Computed values

Task: estimate the HSE06+D3 result for LaBrI2 (Cmcm) (-1.5% biaxial strain in the (010) plane).
Answer: calculated min. direct gap 3.299 eV, strain energy 3.574 meV atom⁻¹ and mean in-plane normal stress in the tension-positive convention -1.048 GPa

Q: What does HSE06+D3(BJ) give for BiSbTe5 (Cm)?
A: The calculated energy gap is 0.56 eV.

Task: estimate the PBE0 result for AlZnScO4 (R3m) (ε_[0001] = -1.2%, uniaxial).
Answer: calculated min. direct gap 5.856 eV

Q: What does r²SCAN give for Mg3Au2Ag (P4/mmm) (on the lattice of Mg3Ir2Ag)?
A: The phonon-limited in-plane resistivity ρab at room temperature is 3.742 micro-ohm cm, the ρc (phonon-limited, 300 K) is 4.066 micro-ohm cm, the dimensionless electron–phonon coupling λel-ph is 0.225 and the mean free path le of conduction electrons at room temperature is 26.48 nm.

Q: What does SOGGA give for Pt2Ta5 (I4/mmm)?
A: The heat of formation is -0.35 eV atom⁻¹.

Q: What does MS2 give for GaRh2Zn (Fm-3m)?
A: The volume per atom is 13.3 Å^3/atom.

Task: estimate the HSE result for SrCs2Cl4 (I4/mmm).
Answer: heat of formation -2.35 eV atom⁻¹

Task: estimate the GGA-PBEsol result for GaYLaGe (Amm2) (remark: without LO-TO splitting).
Answer: ω_max(Γ) 202 cm⁻¹

Q: What does PET-OMAD-S (machine-learned potential) give for InNbO4 (indium niobate) (C2/m)?
A: The G_Hill is 41.31 GPa, the Hill-averaged Young's modulus is 113.8 GPa, the highest Γ-point phonon frequency of the simulation cell is 874.4 cm⁻¹, the Poisson's ratio (Voigt–Reuss–Hill average) is 0.378, the aggregate compressional wave velocity VP is 6.319 km/s and the aggregate shear-wave velocity VS is 2.801 km/s.

Q: What does vdW-DF3-opt2 give for AuBaGe3 (I4mm)?
A: The DOS near EF (about ±0.4 eV) is 0.288 states/eV per atom.

Task: estimate the r²SCAN result for Rh3Cu (I4/mmm) (lattice fixed to that of IrRh3).
Answer: in-plane ρ0 × λ (⊥ c) 5.513 10⁻¹⁶ Ω m² and ρ0λ along c 11.12 10⁻¹⁶ Ω m²

Q: What does MACE-MPA-0 (machine-learned potential) give for Ti4TaMo3Al2 (P4mm)?
A: The bulk modulus is 145 GPa.

Task: estimate the GGA-PBEsol result for SrSn2Sb2 (R-3m).
Answer: volume per atom 36.3 Å^3/atom

Task: estimate the r²SCAN result for orthorhombic cesium lead tribromide (Pnma) (ε_[001] = +1.6%, uniaxial).
Answer: strain energy 0.538 meV atom⁻¹ and uniaxial stress σ (positive in tension) 0.272 GPa

Task: estimate the GGA-PBEsol result for Zn4PdSr (P-6m2).
Answer: volume per atom 17.9 Å^3/atom

Task: estimate the DFT-LDA result for MgBeAsH (P3m1) (on the lattice of MgBePH).
Answer: DOS near EF (about ±0.2 eV) 0.081 states/eV per atom

Q: What does CHGNet 0.3.0 (machine-learned potential) give for zinc blende ZnSe (F-43m) (ε_[110] = +1.5%, uniaxial)?
A: The strain energy is 0.682 meV atom⁻¹ and the uniaxial stress σ (positive in tension) is 0.541 GPa.

Task: estimate the r²SCAN result for Y2InBiO7 (Ama2).
Answer: ρ_calc 6.875 g/cm3, average distance from each atom to its closest neighbor 2.127 angstrom, cell length a 7.623 angstrom, unit-cell edge length b 10.53 angstrom, lattice constant c 7.383 angstrom and mean Y–neighbor distance (7 nearest neighbors) 2.382 angstrom

Q: What does DD-RSH-CAM+SOC give for AgLaOSe (P4/nmm)?
A: The calculated energy gap is 2.47 eV.

Task: estimate the GGA-PBEsol result for Zn2HgCdTe4 (P3m1).
Answer: volume per atom 31.1 Å^3/atom

Q: What does GGA-PBEsol give for TaSi (Pnma) (under uniaxial strain of +1% in the [001] direction, other dimensions fixed)?
A: The calculated energy gap is 0.00 eV.

Q: What does PET-MAD-S 1.6 (machine-learned potential) give for NaN3 (sodium azide) (I4/mcm)?
A: The heat of formation is -0.16 eV atom⁻¹.
In experiments on NaN3 (R-3m), the formation enthalpy is 22 kJ/mol (298 K).

Task: estimate the GGA-PBEsol result for Ni2Pd3Mg (P-3m1).
Answer: DOS near EF (about ±0.2 eV) 1.272 states/eV per atom, spin polarisation near the Fermi level -60.10 %, c11 274.0 GPa, c12 134.8 GPa, c13 89.28 GPa and c33 291.6 GPa

Task: estimate the GGA-PBEsol result for CdZnMg4S6 (C2/m) (at 15 GPa).
Answer: static k value 13.7